Simulation summary

AgPbAsO4 (P-1); r²SCAN; hole effective mass mh* at 6° from the b* axis 2.0 m_e; hole effective mass at 6° from the a axis 2.5 m_e; hole eff. mass (4° from ab-plane normal) 11 m_e
Nb4CoGa (P4/mcc); r²SCAN; real part of the relative permittivity at 633 nm -0.77; ε2 at 633 nm 32
RaLa2PtO5 (P4/mbm); r²SCAN shifted to the HSE06 gap; long-wavelength refractive index 2.22; electronic dielectric constant 4.95; RI at 589 nm 2.29; static electronic birefringence 0.037; birefringence at a wavelength of 589 nm 0.047; νd 25
SrInSi (P6_3/mmc); r²SCAN; mean ε2 over 800–2500 nm (interband only, no Drude term) 13
BaC2O4·2H2O (P2_1/c); r²SCAN+rVV10; elastic modulus c46 -4.7 GPa
CaRhSb2 (P4/nmm); r²SCAN; modulus of the Rh atomic spin moment with SO coupling 0.27 Bohr magnetons; net spin magnetic moment including spin–orbit interaction 0.33 μB per formula unit
SmPdSn (Pnma); r²SCAN; bare plasma frequency ωpl 3.49 eV; √⟨v_F²⟩ 4.48 ×10⁵ m/s; resistivity–mean free path product (ρλ) 19.4 ×10⁻¹⁶ Ω m²; smallest principal plasma frequency 3.15 eV; maximum plasma frequency 4.01 eV; ρλ product along the best axis 14.0 ×10⁻¹⁶ Ω m²
La4Pt3Si (Pmm2); r²SCAN; volume per atom 25.7 Å3/atom
Rh2NiSi (Fm-3m); r²SCAN; density of states at the Fermi level 0.55 per eV per atom
CsIn2NpCl6 (R3); r²SCAN+U; energy above the hull (EAH) 63 meV atom⁻¹; ρ_calc 3.66 g/cm³
Ba2CuZn6Al (R-3m); r²SCAN; density of states at the Fermi level 0.49 per eV per atom
FeNiIr6 (P4/mmm); r²SCAN; number of electrons in occupied 3d states per Fe atom 6.5; occupied Fe 3d band center relative to the Fermi level -3.54 eV; number of electrons in occupied 3d states per Ni atom 8.7; occupied Ni 3d band center relative to the Fermi level -2.46 eV; number of electrons in occupied 5d states per Ir atom 7.9; occupied Ir 5d band center relative to the Fermi level -3.60 eV
RaHfS3 (Pm-3m); r²SCAN+rVV10; B/G 1.66; longitudinal sound velocity 4.77 km s⁻¹; S-wave velocity VS 2.76 km s⁻¹; mean acoustic wave velocity 3.06 km s⁻¹; ΘD 311 K; glass limit of κ_lat 0.67 W/m·K
Sr2Pt5Ga4 (Fmmm); r²SCAN (remark: metallic, and in good metals electrons carry most of the heat); B/G 2.15; longitudinal sound velocity 4.05 km s⁻¹; S-wave velocity VS 2.17 km s⁻¹; mean acoustic wave velocity 2.42 km s⁻¹; ΘD 267 K; glass limit of κ_lat 0.64 W/m·K
CsTiPSe5 (P-1); r²SCAN+rVV10; volume per atom 29.1 Å3/atom
Ba2Au3In4Ge (P-4m2); r²SCAN; average partial charge on barium by Bader partitioning 1.31 e; average partial charge on gold by Bader partitioning -1.11 e; average partial charge on indium by Bader partitioning 0.32 e; average partial charge on germanium by Bader partitioning -0.57 e